DFT results

When Zr3Co2Sn3 (space group P-62m) is calculated with PET-OMat-S (machine-learned potential) (remark: without LO-TO splitting), the highest zone-center phonon is 197 cm⁻¹.
We ran GW (G0W0@HSE06) on BaLaNiO6Sb (space group Cm) (at 8 GPa) (remark: doubtful: the step to a band edge, which was taken from another method's bands, may not hold here) and found that its theoretical band gap is 4.66 eV.
We ran DFT (PBEsol) on titanium indium lead nitride (Ti4InPbN2) (space group P-6m2) (lattice fixed to that of Ti4InGeN2) and found that its density of states within about 0.2 eV of the Fermi level is 0.648 states/eV per atom.
When MgZn3STe3 (space group R3m) is calculated with mBJ, the electron effective mass is 0.28 electron masses.